Computed values

- AlPN$_2$, free-standing 2D crystal, biaxial strain ε$_∥$ = -0.8%: DFT-HSE06 computed minimum vertical band gap 3.469 eV